β-Si3N4(0001) with 6.0 NH2 and 6.0 NH per nm², after replacing 6.0 NH2 per nm² by F (1.50 nm² cell) was studied in r2SCAN+rVV10 (remark: from a provisional projection), where its initial mean ICOHP of intact Si–N backbonds, surface Si later bonded to 1 added F equals -8.21 eV and its avg. ICOHP (Si–N back bonds, intact), after modification, surface Si bound to 1 added F equals -8.37 eV.
AlN(10$\bar{1}$0) (initially clean) + 9.7 HBr(ads) per nm² (in-plane supercell area: 0.93 nm2) was studied in r2SCAN+rVV10 (remark: a rebuilt layer, which a real surface needn't reach; from a provisional projection), where its initial mean ICOHP of intact Al–N backbonds, surface Al later bonded to 1 added Br equals -6.41 eV and its avg. ICOHP (Al–N back bonds, intact), after modification, surface Al bound to 1 added Br equals -5.31 eV.
Cl/TiN(100) with 16.8 Cl atoms nm⁻² adsorbed on the originally clean surface (in-plane supercell area: 0.71 nm2) was studied in r2SCAN+rVV10 (remark: a rebuilt layer, which a real surface needn't reach; from a provisional projection; the slab may be too thin), where its initial mean ICOHP of intact Ti–N backbonds, surface Ti later bonded to 1 added Cl equals -3.52 eV and its avg. ICOHP (Ti–N back bonds, intact), after modification, surface Ti bound to 1 added Cl equals -3.43 eV.
Within r2SCAN+rVV10, initially bare cubic TaN(100), after adsorbing 2.6 O per nm² (0.77 nm² cell) (remark: a rebuilt layer, which a real surface needn't reach; from a provisional projection; r2SCAN+rVV10's magnetism here may be an artefact; the starting surface has a lower form) is found to have an initial mean ICOHP of intact Ta–N backbonds, surface Ta later bonded to 1 added O of -3.91 eV and an avg. ICOHP (Ta–N back bonds, intact), after modification, surface Ta bound to 1 added O of -3.71 eV.
Within r2SCAN+rVV10, originally bare GaN(10$\bar{1}$0) in which 2.0 N per nm² were replaced by 3 Cl apiece (in-plane supercell area: 0.99 nm2) (remark: from a provisional projection) is found to have an initial mean ICOHP of intact Ga–N backbonds, surface Ga later bonded to 1 added Cl of -6.12 eV and an avg. ICOHP (Ga–N back bonds, intact), after modification, surface Ga bound to 1 added Cl of -5.57 eV.